Simulation summary

rev-vdW-DF2 gives the reaction Rh(acac)3(g) + 3/2 Si2H6(g) → Rh(s) + 3 SiH3OC(CH3)(CHC(CH3)(O))(g) (acac: acetylacetonate) (remark: this method missed its lab check, putting depositions too far uphill) an electronic energy of reaction of -1.44 eV, a ΔG at 200 °C with each gas at 1 bar of -2.00 eV, a ΔG at 300 °C with each gas at 1 bar of -2.12 eV and a ΔG at 400 °C with each gas at 1 bar of -2.23 eV.
RPBE//rev-vdW-DF2 gives the reaction Ru(EtCp)2(g) + 37/3 O3(g) → Ru(s) + 14 CO2(g) + 9 H2O(g) (remark: this method missed its lab check, putting depositions too far uphill) an electronic energy of reaction of -93.33 eV, a ΔG at 200 °C with each gas at 1 bar of -99.32 eV, a ΔG at 300 °C with each gas at 1 bar of -100.68 eV and a ΔG at 400 °C with each gas at 1 bar of -102.01 eV.
r²SCAN+rVV10//rev-vdW-DF2 gives the reaction Ir(acac)(CO)2(g) + 27/2 H2O2(g) → Ir(s) + 7 CO2(g) + 17 H2O(g) (acac: acetylacetonate) (remark: this method missed its lab check, putting depositions too far uphill) an electronic energy of reaction of -43.74 eV, a ΔG at 200 °C with each gas at 1 bar of -50.03 eV, a ΔG at 300 °C with each gas at 1 bar of -51.27 eV and a ΔG at 400 °C with each gas at 1 bar of -52.47 eV.
RPBE//rev-vdW-DF2 predicts that the reaction 3 IrF6(g) + 11/2 SiH2Cl2(g) → Ir3Si(s) + 9/2 SiF4(g) + 11 HCl(g) (remark: this method missed its lab check, putting depositions too far uphill) has an electronic energy of reaction of -32.36 eV, a ΔG at 200 °C with each gas at 1 bar of -36.44 eV, a ΔG at 300 °C with each gas at 1 bar of -37.26 eV and a ΔG at 400 °C with each gas at 1 bar of -38.08 eV.
rev-vdW-DF2 predicts that the reaction 2 Ni(Me-amd)2(g) + SiH4(g) → Ni2Si(s) + 2 HMe-amd(g) + 2 CH3NCCH2(g) + 2 CH2NH(g) + 2 H2(g) (HMe-amd: N,N'-dimethylacetamidine, Me-amd: N,N'-dimethylacetamidinate) (remark: this method missed its lab check, putting depositions too far uphill) has an electronic energy of reaction of 1.41 eV, a ΔG at 200 °C with each gas at 1 bar of -2.57 eV, a ΔG at 300 °C with each gas at 1 bar of -3.32 eV and a ΔG at 400 °C with each gas at 1 bar of -4.08 eV.
rev-vdW-DF2 gives the reaction 179/14 Ni2Si(s) + Ni(dmap)2(g) → 6/7 Ni31Si12(s) + 1/2 Si3N4(s) + SiO2(s) + 4 C(s) + 6 CH4(g) (dmap: 1-dimethylamino-2-propoxide) (remark: this method missed its lab check, putting depositions too far uphill) an electronic energy of reaction of -9.28 eV, a ΔG at 200 °C with each gas at 1 bar of -13.01 eV, a ΔG at 300 °C with each gas at 1 bar of -13.67 eV and a ΔG at 400 °C with each gas at 1 bar of -14.32 eV.
RPBE//rev-vdW-DF2 predicts that the reaction 3 Mo(CO)6(g) + 1/2 Si2H6(g) → Mo3Si(s) + 18 CO(g) + 3/2 H2(g) (remark: this method missed its lab check, putting depositions too far uphill) has an electronic energy of reaction of 12.34 eV, a ΔG at 200 °C with each gas at 1 bar of 0.59 eV, a ΔG at 300 °C with each gas at 1 bar of -1.64 eV and a ΔG at 400 °C with each gas at 1 bar of -3.84 eV.
optB88-vdW//rev-vdW-DF2 gives the reaction Co(EtCp)2(g) + 4 SiH3Cl(g) → CoSi2(s) + 2 cyclo[C(CHCH3)CHCHCHCH](g) + 2 SiCl2(g) + 7 H2(g) (remark: this method missed its lab check, putting depositions too far uphill) an electronic energy of reaction of 3.12 eV, a ΔG at 200 °C with each gas at 1 bar of -1.07 eV, a ΔG at 300 °C with each gas at 1 bar of -1.82 eV and a ΔG at 400 °C with each gas at 1 bar of -2.58 eV.
r²SCAN+rVV10//rev-vdW-DF2 predicts that the reaction Ni(iPr-dad)2(g) + 1/2 Si2Cl6(g) + 3/2 H2(g) → NiSi(s) + 4 CH3C(CH2)NH2(g) + 2 C2H2(g) + 3 HCl(g) (iPr-dad: 1,4-diisopropyl-1,4-diazabutadiene) (remark: this method missed its lab check, putting depositions too far uphill) has an electronic energy of reaction of 7.82 eV, a ΔG at 200 °C with each gas at 1 bar of 2.33 eV, a ΔG at 300 °C with each gas at 1 bar of 1.27 eV and a ΔG at 400 °C with each gas at 1 bar of 0.21 eV.
rev-vdW-DF2 predicts that the reaction Mo(PhEt)2(g) + 16 H2O2(g) → Mo(s) + 16 CO2(g) + 26 H2(g) (PhEt: ethylbenzene) (remark: this method missed its lab check, putting depositions too far uphill) has an electronic energy of reaction of -39.66 eV, a ΔG at 200 °C with each gas at 1 bar of -58.71 eV, a ΔG at 300 °C with each gas at 1 bar of -61.66 eV and a ΔG at 400 °C with each gas at 1 bar of -64.64 eV.
optB88-vdW//rev-vdW-DF2 predicts that the reaction MoI4(g) + Si3H8(g) → MoSi2(s) + SiI4(g) + 4 H2(g) (remark: this method missed its lab check, putting depositions too far uphill) has an electronic energy of reaction of -3.04 eV, a ΔG at 200 °C with each gas at 1 bar of -4.30 eV, a ΔG at 300 °C with each gas at 1 bar of -4.53 eV and a ΔG at 400 °C with each gas at 1 bar of -4.76 eV.
r²SCAN+rVV10//rev-vdW-DF2 gives the reaction 5 Al(CH3CH(CH2)CH3)3(g) + 2 Ni(CH2CHCH2)2(g) → Ni2Al3(s) + 2 Al(CH3CH(CH2)CH3)2(CH2CHCH2)(g) + 11 CH3C(CH2)CH3(g) + 2 CH3CCH(g) + 13/2 H2(g) (remark: this method missed its lab check, putting depositions too far uphill) an electronic energy of reaction of 7.10 eV, a ΔG at 200 °C with each gas at 1 bar of -4.92 eV, a ΔG at 300 °C with each gas at 1 bar of -7.05 eV and a ΔG at 400 °C with each gas at 1 bar of -9.19 eV.
optB88-vdW//rev-vdW-DF2 gives the overall reaction W(CO)6(g) + 2 SiH4(g) = WSi2(s) + 6 CO(g) + 4 H2(g) (remark: this method missed its lab check, putting depositions too far uphill) an electronic energy of reaction of 4.03 eV, a ΔG at 200 °C with each gas at 1 bar of -0.73 eV, a ΔG at 300 °C with each gas at 1 bar of -1.63 eV and a ΔG at 400 °C with each gas at 1 bar of -2.52 eV.
RPBE//rev-vdW-DF2 gives the reaction Ti(N(CH3)2)3Cp(g) + 13/2 [AlH(CH3)2]2(g) → Al3Ti(s) + Al(CH3)2Cp(g) + 9 Al(CH3)3(g) + 3 HCN(g) + 19/2 H2(g) (remark: this method missed its lab check, putting depositions too far uphill) an electronic energy of reaction of 8.21 eV, a ΔG at 200 °C with each gas at 1 bar of -3.79 eV, a ΔG at 300 °C with each gas at 1 bar of -5.97 eV and a ΔG at 400 °C with each gas at 1 bar of -8.15 eV.
optB88-vdW//rev-vdW-DF2 gives the reaction AlH3(N(CH3)3)(g) → AlN(s) + 3 CH4(g) (remark: this method missed its lab check, putting depositions too far uphill) an electronic energy of reaction of -4.94 eV, a ΔG at 200 °C with each gas at 1 bar of -6.04 eV, a ΔG at 300 °C with each gas at 1 bar of -6.27 eV and a ΔG at 400 °C with each gas at 1 bar of -6.50 eV.
RPBE//rev-vdW-DF2 gives the reaction 3 Ir(CH2CHCH2)(CO)3(g) + 10 SiH3Cl(g) → Ir3Si5(s) + 3 CH3CHCH2(g) + 5 SiCl2(g) + 9 CO(g) + 27/2 H2(g) (remark: this method missed its lab check, putting depositions too far uphill) an electronic energy of reaction of 5.39 eV, a ΔG at 200 °C with each gas at 1 bar of -6.18 eV, a ΔG at 300 °C with each gas at 1 bar of -8.38 eV and a ΔG at 400 °C with each gas at 1 bar of -10.58 eV.
RPBE//rev-vdW-DF2 predicts that the reaction Ta(CH3)3Cl2(g) + 9/4 SiH3CH3(g) → TaSi2(s) + 1/4 SiCl2(g) + 21/4 CH4(g) + 3/2 HCl(g) (remark: this method missed its lab check, putting depositions too far uphill) has an electronic energy of reaction of -3.16 eV, a ΔG at 200 °C with each gas at 1 bar of -4.65 eV, a ΔG at 300 °C with each gas at 1 bar of -5.01 eV and a ΔG at 400 °C with each gas at 1 bar of -5.36 eV.
RPBE//rev-vdW-DF2 predicts that the reaction Ru(EtCp)2(g) + Al(CH3)3(g) → RuAl(s) + 17/7 cyclo[C(CHCH3)CHCHCHCH](g) + 53/14 H2(g) (remark: this method missed its lab check, putting depositions too far uphill) has an electronic energy of reaction of 2.57 eV, a ΔG at 200 °C with each gas at 1 bar of -0.64 eV, a ΔG at 300 °C with each gas at 1 bar of -1.16 eV and a ΔG at 400 °C with each gas at 1 bar of -1.69 eV.
rev-vdW-DF2 predicts that the reaction TiBr4(g) + 10/3 SiH3CH3(g) → TiSi2(s) + 4/3 SiBr3CH3(g) + 4 H2(g) + 2 CH4(g) (remark: this method missed its lab check, putting depositions too far uphill) has an electronic energy of reaction of -1.00 eV, a ΔG at 200 °C with each gas at 1 bar of -2.28 eV, a ΔG at 300 °C with each gas at 1 bar of -2.53 eV and a ΔG at 400 °C with each gas at 1 bar of -2.80 eV.
r²SCAN+rVV10//rev-vdW-DF2 predicts that the reaction TiCl4(g) + 1/2 Si2Cl6(g) + 7/2 H2(g) → TiSi(s) + 7 HCl(g) (remark: this method missed its lab check, putting depositions too far uphill) has an electronic energy of reaction of 5.67 eV, a ΔG at 200 °C with each gas at 1 bar of 4.28 eV, a ΔG at 300 °C with each gas at 1 bar of 3.99 eV and a ΔG at 400 °C with each gas at 1 bar of 3.70 eV.
RPBE//rev-vdW-DF2 predicts that the overall reaction Ni(PF3)4(g) + 2 SiH2I2(g) = NiSi2(s) + 4 PF3(g) + 4 HI(g) (remark: this method missed its lab check, putting depositions too far uphill) has an electronic energy of reaction of 2.95 eV, a ΔG at 200 °C with each gas at 1 bar of -0.79 eV, a ΔG at 300 °C with each gas at 1 bar of -1.48 eV and a ΔG at 400 °C with each gas at 1 bar of -2.16 eV.